Computed values

| Compound | Space group | System | Theory | Remark | Result |
|---|---|---|---|---|---|
| cubic GaAs | - | N interstitial, most stable configuration of each charge state | DFT (r2SCAN) | - | defect relaxation volume for q = 0 11.3 Å^3; lower bound over defect orientations of the formation energy change per unit tensile biaxial strain in the (001) plane, defect charge 0 -121 meV/%; (dE_f/dε_∥)_max over orientations, (001) biaxial strain, tension positive, q = 0 65 meV/%; rate of change of the formation energy with uniaxial-stress tensile strain along [110], q = 0, lowest value over orientations -59 meV/%; rate of change of the formation energy with uniaxial-stress tensile strain along [110], q = 0, highest value over orientations 81 meV/% |
| Co1 Si2 | Fm3̄m, cubic | bound B–vacancy pair, with the vacancy on the Si site,, B coordination: 4 Co + 3 Si | DFT (r2SCAN) | rough, from a coarse k-mesh | relaxation volume ΔV_rel -6.0 Å^3 |
| monoclinic Ga₂O₃ | - | Ca–vacancy defect pair (Ca_Ga–V_O), most stable configuration of each charge state | DD-r2SCAN | not checked against measurements | charge-state +1 relaxation volume, Fermi level pinned to the valence band edge 8.8 Å^3; Ω_rel for q = +1 with E_F at the conduction-band minimum 16.0 Å^3; dΔE_f/dε for (001) in-plane biaxial strain (positive in tension), q = +1, ε_F = 0 at the VBM -104 meV/%; dE_f/dε (uniaxial stress ∥ [100], tensile ε > 0, q = +1, E_F = E_VBM) -29 meV/% |
| monoclinic ZrO₂ | - | Ge–Sr defect pair (Ge_Zr–Sr_Zr), most stable configuration of each charge state | DFT (r2SCAN) | not checked against measurements | charge-state -2 relaxation volume, Fermi level pinned to the valence band edge 11.3 Å^3; Ω_rel for q = -2 with E_F at the conduction-band minimum 11.1 Å^3; dΔE_f/dε for (001) in-plane biaxial strain (positive in tension), q = -2, ε_F = 0 at the VBM -112 meV/%; dE_f/dε (uniaxial stress ∥ [100], tensile ε > 0, q = -2, E_F = E_VBM) -137 meV/% |
| c-In₂O₃ | - | Ga–Mo defect pair (Ga_In–Mo_In), most stable configuration of each charge state | DFT (r2SCAN) | not checked against measurements | charge-state +3 relaxation volume, Fermi level pinned to the valence band edge -5.8 Å^3; Ω_rel for q = +3 with E_F at the conduction-band minimum 10.4 Å^3; minimum dE_f/dε over defect orientations for biaxial tensile strain in the (001) plane, q = +3, E_F at the VBM 56 meV/%; (dE_f/dε_∥)_max over orientations, (001) biaxial strain, tension positive, q = +3, E_F = E_VBM 70 meV/%; minimum ∂E_form/∂ε over orientations, uniaxial tension along [110] with lateral relaxation, charge state +3, Fermi level at E_v -14 meV/%; strain coefficient of the formation energy (tension positive) for uniaxial loading along [110] with free lateral relaxation, most positive over orientations, charge +3, Fermi level at E_V 62 meV/% |
| ferroelectric orthorhombic HfO₂ | - | Si–Ti defect pair (Si_Hf–Ti_Hf), most stable configuration of each charge state | hybrid DFT (HSE06) | not checked against measurements | charge-state -1 relaxation volume, Fermi level pinned to the valence band edge -4.5 Å^3; Ω_rel for q = -1 with E_F at the conduction-band minimum -5.9 Å^3 |
| Hf1 O4 Zr1 | Pc, monoclinic | C–Mg defect pair (C_O–Mg_Hf), ordered alloy, ground-state structure in each charge state | DD-r2SCAN | not checked against measurements | charge-state +2 relaxation volume, Fermi level pinned to the valence band edge 4.0 Å^3; Ω_rel for q = +2 with E_F at the conduction-band minimum 8.4 Å^3; dΔE_f/dε for (001) in-plane biaxial strain (positive in tension), q = +2, ε_F = 0 at the VBM -65 meV/%; dE_f/dε (uniaxial stress ∥ [100], tensile ε > 0, q = +2, E_F = E_VBM) -25 meV/% |
| zinc-blende ZnSe | F-43m | Cl on Se's site, in its lowest form at each charge | DD-r2SCAN | not checked against measurements | charge-state +1 relaxation volume, Fermi level pinned to the valence band edge 5.0 Å^3; Ω_rel for q = +1 with E_F at the conduction-band minimum 16.2 Å^3; dΔE_f/dε for (001) in-plane biaxial strain (positive in tension), q = +1, ε_F = 0 at the VBM -17 meV/%; dE_f/dε (uniaxial stress ∥ [110], tensile ε > 0, q = +1, E_F = E_VBM) -9 meV/% |
| wurtzite GaN | P63mc | Cd on Ga's site next to Mn on Ga's site, in its lowest form at each charge | DFT (r2SCAN) | not checked against measurements | defect relaxation volume for q = 0 7.5 Å^3; slope of the defect formation energy versus biaxial strain in the (001) plane (tensile positive) for charge state 0 -179 meV/%; rate of change of the formation energy with uniaxial-stress tensile strain along [100], q = 0, lowest value over orientations -97 meV/%; rate of change of the formation energy with uniaxial-stress tensile strain along [100], q = 0, highest value over orientations -42 meV/% |
| wurtzite AlN | P6₃mc, hexagonal | Zn–Zn defect pair (Zn_Al–Zn_Al), most stable configuration of each charge state | DD-r2SCAN | the spin is unsure; not checked against measurements | charge-state +1 relaxation volume, Fermi level pinned to the valence band edge 8.3 Å^3; Ω_rel for q = +1 with E_F at the conduction-band minimum 15.3 Å^3; dΔE_f/dε for (001) in-plane biaxial strain (positive in tension), q = +1, ε_F = 0 at the VBM -134 meV/%; minimum ∂E_form/∂ε over orientations, uniaxial tension along [100] with lateral relaxation, charge state +1, Fermi level at E_v -76 meV/%; strain coefficient of the formation energy (tension positive) for uniaxial loading along [100] with free lateral relaxation, most positive over orientations, charge +1, Fermi level at E_V 8 meV/% |
| Al1 N1 Ti2 | P6₃/mmc, hexagonal | C interstitial, ground-state site, C displaces host N from its site, 6-fold Ti coordination, ejected N off the lattice | DFT (r2SCAN) | rough, from a coarse k-mesh | relaxation volume ΔV_rel 5.2 Å^3 |
| zinc-blende GaSb | F-43m | vacancy of Ga, in its lowest form at each charge | DFT (r2SCAN) | not checked against measurements | charge-state -3 relaxation volume, Fermi level pinned to the valence band edge -20.5 Å^3; Ω_rel for q = -3 with E_F at the conduction-band minimum -88.3 Å^3; dΔE_f/dε for (001) in-plane biaxial strain (positive in tension), q = -3, ε_F = 0 at the VBM 79 meV/%; dE_f/dε (uniaxial stress ∥ [110], tensile ε > 0, q = -3, E_F = E_VBM) 38 meV/% |
| 4H-SiC | P63mc | Sc on Si's site next to Si on C's site, in its lowest form at each charge | DD-r2SCAN | not checked against measurements | defect relaxation volume for q = 0 23.1 Å^3; slope of the defect formation energy versus biaxial strain in the (001) plane (tensile positive) for charge state 0 -856 meV/%; formation energy change per unit tensile strain under [100] uniaxial stress, defect charge 0 -341 meV/% |
| zinc-blende GaP | F4̄3m, cubic | Te–Zn defect pair (Te_P–Zn_Ga), most stable configuration of each charge state | DFT (r2SCAN) | not checked against measurements | defect relaxation volume for q = 0 14.1 Å^3; slope of the defect formation energy versus biaxial strain in the (001) plane (tensile positive) for charge state 0 -89 meV/%; rate of change of the formation energy with uniaxial-stress tensile strain along [110], q = 0, lowest value over orientations -46 meV/%; rate of change of the formation energy with uniaxial-stress tensile strain along [110], q = 0, highest value over orientations -41 meV/% |
| theta-Al₂O₃ | - | Mg–Si defect pair (Mg_Al–Si_Al), most stable configuration of each charge state | hybrid DFT (HSE06) | not checked against measurements | defect relaxation volume for q = 0 3.1 Å^3; slope of the defect formation energy versus biaxial strain in the (001) plane (tensile positive) for charge state 0 -90 meV/%; formation energy change per unit tensile strain under [100] uniaxial stress, defect charge 0 -31 meV/% |
| Si2N2O | Cmc21 | C on N's site next to P on Si's site, in its lowest form at each charge | DFT (r2SCAN) | not checked against measurements | defect relaxation volume for q = 0 -0.8 Å^3; slope of the defect formation energy versus biaxial strain in the (001) plane (tensile positive) for charge state 0 31 meV/%; formation energy change per unit tensile strain under [100] uniaxial stress, defect charge 0 26 meV/% |
| cubic BAs | F-43m | Ti on B's site, in its lowest form at each charge | hybrid DFT (HSE06) | not checked against measurements | defect relaxation volume for q = 0 20.9 Å^3; lower bound over defect orientations of the formation energy change per unit tensile biaxial strain in the (001) plane, defect charge 0 -307 meV/%; (dE_f/dε_∥)_max over orientations, (001) biaxial strain, tension positive, q = 0 -251 meV/%; rate of change of the formation energy with uniaxial-stress tensile strain along [110], q = 0, lowest value over orientations -151 meV/%; rate of change of the formation energy with uniaxial-stress tensile strain along [110], q = 0, highest value over orientations -123 meV/% |
| zinc-blende InP | - | In-site Zr, most stable configuration of each charge state | DFT (r2SCAN) | - | charge-state +1 relaxation volume, Fermi level pinned to the valence band edge 3.8 Å^3; Ω_rel for q = +1 with E_F at the conduction-band minimum 17.5 Å^3; dΔE_f/dε for (001) in-plane biaxial strain (positive in tension), q = +1, ε_F = 0 at the VBM -15 meV/%; dE_f/dε (uniaxial stress ∥ [110], tensile ε > 0, q = +1, E_F = E_VBM) -7 meV/% |
| diamond cubic Si | Fd-3m | Ga on Si's site next to interstitial Fe, in its lowest form at each charge | DFT (r2SCAN) | - | defect relaxation volume for q = 0 5.6 Å^3; slope of the defect formation energy versus biaxial strain in the (001) plane (tensile positive) for charge state 0 -43 meV/%; rate of change of the formation energy with uniaxial-stress tensile strain along [110], q = 0, lowest value over orientations -25 meV/%; rate of change of the formation energy with uniaxial-stress tensile strain along [110], q = 0, highest value over orientations -16 meV/% |
| A-La₂O₃ | - | Hf–Zr defect pair (Hf_La–Zr_La), most stable configuration of each charge state | hybrid DFT (HSE06) | not checked against measurements | defect relaxation volume for q = 0 -3.8 Å^3; slope of the defect formation energy versus biaxial strain in the (001) plane (tensile positive) for charge state 0 182 meV/%; rate of change of the formation energy with uniaxial-stress tensile strain along [100], q = 0, lowest value over orientations -53 meV/%; rate of change of the formation energy with uniaxial-stress tensile strain along [100], q = 0, highest value over orientations 76 meV/% |
| wurtzite ZnO | P63mc | Re on Zn's site, in its lowest form at each charge | HSEsol | not checked against measurements | charge-state +2 relaxation volume, Fermi level pinned to the valence band edge 11.7 Å^3; Ω_rel for q = +2 with E_F at the conduction-band minimum 16.4 Å^3; dΔE_f/dε for (001) in-plane biaxial strain (positive in tension), q = +2, ε_F = 0 at the VBM -211 meV/%; minimum ∂E_form/∂ε over orientations, uniaxial tension along [100] with lateral relaxation, charge state +2, Fermi level at E_v -83 meV/%; strain coefficient of the formation energy (tension positive) for uniaxial loading along [100] with free lateral relaxation, most positive over orientations, charge +2, Fermi level at E_V -8 meV/% |
| wurtzite BeO | P63mc | Li on Be's site next to a vacancy of Be, in its lowest form at each charge | DFT (r2SCAN) | not checked against measurements | defect relaxation volume for q = 0 6.7 Å^3; slope of the defect formation energy versus biaxial strain in the (001) plane (tensile positive) for charge state 0 -167 meV/%; rate of change of the formation energy with uniaxial-stress tensile strain along [100], q = 0, lowest value over orientations -64 meV/%; rate of change of the formation energy with uniaxial-stress tensile strain along [100], q = 0, highest value over orientations -61 meV/% |
| diamond-cubic Ge | - | Al–Bi defect pair (Al_Ge–Bi_Ge), most stable configuration of each charge state | DD-r2SCAN | - | defect relaxation volume for q = 0 18.0 Å^3; slope of the defect formation energy versus biaxial strain in the (001) plane (tensile positive) for charge state 0 -108 meV/%; rate of change of the formation energy with uniaxial-stress tensile strain along [110], q = 0, lowest value over orientations -55 meV/%; rate of change of the formation energy with uniaxial-stress tensile strain along [110], q = 0, highest value over orientations -51 meV/% |
| zinc-blende ZnS | F-43m | Ag on Zn's site next to a vacancy of S, in its lowest form at each charge | DFT (r2SCAN) | not checked against measurements | charge-state +1 relaxation volume, Fermi level pinned to the valence band edge 21.1 Å^3; Ω_rel for q = +1 with E_F at the conduction-band minimum 30.5 Å^3; dΔE_f/dε for (001) in-plane biaxial strain (positive in tension), q = +1, ε_F = 0 at the VBM -83 meV/%; minimum ∂E_form/∂ε over orientations, uniaxial tension along [110] with lateral relaxation, charge state +1, Fermi level at E_v -58 meV/%; strain coefficient of the formation energy (tension positive) for uniaxial loading along [110] with free lateral relaxation, most positive over orientations, charge +1, Fermi level at E_V -28 meV/% |